Formula & Space group & Case & Functional & Remark & Surface energy [J/m2] \\
\hline
orthorhombic Al$_{4}$GaAsSb$_{4}$(100) & Imm2 & 8.6 Å thin film & GGA-PBEsol & - & 0.62 \\
orthorhombic In$_{5}$AgLa$_{6}$(100) & Cmmm & 8.2 Å thin film & GGA-PBEsol & - & 0.86 \\
tetragonal BiAgSTe(100) & P4/nmm & 9.4 Å thin film & PET-MAD-S 1.6 (machine-learned potential) & - & 0.13 \\
monoclinic GaTaO$_{4}$ (gallium orthotantalate) & C2/m & (001) surface plane, 19.1 Å thin film & GGA-PBEsol & - & 0.52 \\
MnP-type platinum monogermanide(110) & - & 7.8 Å thin film & MACE-MPA-0 (machine-learned potential) & - & 1.07 \\
orthorhombic AgPd$_{2}$Ca$_{2}$(100) & Immm & 4.5 Å thin film & HSE06 hybrid DFT & doubtful: it includes the strain energy of another functional's geometry & 0.90 \\
monoclinic Ag$_{2}$SrTe$_{2}$(001) & C2/c & 6.8 Å thin film & DFT-LDA & doubtful: it includes the strain energy of another functional's geometry & 0.29 \\
cubic IrMoZrHf(110) & F-43m & 9.2 Å thin film & HSEsol+SOC & doubtful: it includes the strain energy of another functional's geometry & 2.70 \\
RbTlI2 & R3m & (11-20) surface, 7.4 Å film & HSE06 hybrid DFT & - & 0.14 \\
MgPbSSe & P-6m2 & (11-20) surface, 7.9 Å film & GGA-PBEsol & - & 0.34 \\
Nb8V2Mo & C2/m & (100) surface, 22.6 Å film & HSE06 hybrid DFT & doubtful: it includes the strain energy of another functional's geometry & 2.72 \\
orthorhombic NiMgSi(010) & Pnma & 9.9 Å thin film & TM & doubtful: it includes the strain energy of another functional's geometry & 1.75 \\
cubic SnInZn(110) & F-43m & 13.9 Å thin film & HISS & doubtful: it includes the strain energy of another functional's geometry & 0.47 \\
hexagonal In$_{3}$RhCa$_{3}$Ge$_{2}$(10-10) & P-62m & 6.3 Å thin film & GGA-PBEsol & - & 1.02 \\
rhombohedral InY$_{2}$P(11-20) & R-3m & 5.8 Å thin film & GGA-PBEsol & - & 1.27 \\
orthorhombic SnIn$_{5}$Au$_{3}$(100) & Imm2 & 9.2 Å thin film & vdW-DF3-opt1 & doubtful: it includes the strain energy of another functional's geometry & 0.73 \\
hexagonal ScSH(11-20) & P-6m2 & 8.7 Å thin film & r2SCAN meta-GGA & - & 1.26 \\
Pt4Pd5Ge4 & I4/m & (101) surface, 3.7 Å film & HISS & doubtful: it includes the strain energy of another functional's geometry & 1.49 \\
tetragonal MoTa$_{3}$(101) & P4/nmm & 9.4 Å thin film & MACE-MPA-0 (machine-learned potential) & - & 2.85 \\
monoclinic BiSn$_{6}$Ni(110) & C2/m & 17.1 Å thin film & HSE06 hybrid DFT & doubtful: it includes the strain energy of another functional's geometry & 0.52 \\
Sc2ZrO & P63/mmc & (10-10) surface, 13.6 Å film & r2SCAN+D3(BJ) & - & 2.00 \\
monoclinic Y$_{5}$CaSe$_{6}$(010) & C2/m & 12.1 Å thin film & PET-OMat-S (machine-learned potential) & - & 0.80 \\
tetragonal Co$_{3}$Cr(100) & I4/mmm & 3.5 Å thin film & GGA-PBEsol & - & 3.45 \\
Ba2HgSb2 & Cmc21 & (100) surface, 4.9 Å film & PET-OMat-S (machine-learned potential) & - & 0.41 \\
Zr3NbCu2 & P4/mmm & (101) surface, 9.3 Å film & rMS-RPBEl & doubtful: it includes the strain energy of another functional's geometry & 1.90 \\
tetragonal NbHfAlO$_{6}$(100) & P4$_{2}$nm & 9.3 Å thin film & DFT-LDA & doubtful: it includes the strain energy of another functional's geometry & 1.47 \\
tetragonal ZrHf$_{2}$C$_{3}$(110) & I4/mmm & 4.6 Å thin film & GGA-PBEsol & - & 2.02 \\
Pt3PdNi4 & P4mm & (110) surface, 3.8 Å film & MACE-MPA-0 (machine-learned potential) & - & 1.87 \\
monoclinic Rh$_{3}$Ir$_{7}$(010) & C2/m & 7.6 Å thin film & HSE06 hybrid DFT & doubtful: it includes the strain energy of another functional's geometry & 3.30 \\
MgCu5 & C2/m & (100) surface, 3.9 Å film & r2SCAN+D3(BJ)-ATM & doubtful: it includes the strain energy of another functional's geometry & 2.03 \\
orthorhombic TcP$_{3}$(010) & Pnma & 7.7 Å thin film & r2SCAN+SOC & doubtful: it includes the strain energy of another functional's geometry & 1.60 \\
tetragonal TaMgGe(001) & P4/nmm & 14.0 Å thin film & PET-OMat-S (machine-learned potential) & - & 0.77 \\